Simulation summary

crystal	space group	case	theory	result
Zr6PtIn	Pm-3	-	DFT (r2SCAN)	lattice constant a 5.533 Å
Ba₂Bi₂O₂Se₃	C2/m, No. 12	Sn_Bi defect, substitution level 1/6	DFT (r2SCAN)	lattice constant a 14.03 Å; lattice constant b 4.183 Å; lattice constant c 9.976 Å; mean distance from the doped site to its nearest neighbour 2.001 Å; change in volume per atom -0.354 %